Calculated properties

With r2SCAN+rVV10, we obtain for Co2Pd2Ni3 (space group Imm2) a density of states within about 0.2 eV of the Fermi level of 0.898 states/eV per atom, a spin polarisation near the Fermi level of -71.10 % and a largest spin moment on one atom of 2.140 μB.
With GGA-PBEsol, we obtain for V3Mo (space group Cmcm) a density of states within about 0.2 eV of the Fermi level of 1.307 states/eV per atom.
Calculations on a (101) slab of tetragonal MoRu3Si2 (space group No. 123) (11.0 Å film) with MS1 yield a density of states within about 0.2 eV of the Fermi level of 0.570 states/eV per atom.
Calculations on a (110) slab of tetragonal Hf5Ru4In (space group No. 123) (9.0 Å film) with HSE yield a density of states within about 0.2 eV of the Fermi level of 0.467 states/eV per atom.
Calculations on a (110) slab of tetragonal Nb2Ru3Al (space group No. 123) (6.6 Å film) with r2SCAN+D3(BJ)+SOC (remark: doubtful) yield a density of states within about 0.2 eV of the Fermi level of 0.630 states/eV per atom.
Calculations on a (10-11) slab of rhombohedral Pd2Ni2Zn3 (space group No. 166) (10.5 Å film) with HSEsol yield a density of states within about 0.2 eV of the Fermi level of 0.268 states/eV per atom.
With r2SCAN+SOC, we obtain for tetragonal SrScPt2Zn (space group No. 119) a density of states within about 0.2 eV of the Fermi level of 0.492 states/eV per atom.
Calculations on the (11-20) surface of Ag4Al3 (space group R3m) (4.4 Å film) with GGA-PBEsol (remark: doubtful) yield a density of states within about 0.2 eV of the Fermi level of 0.468 states/eV per atom.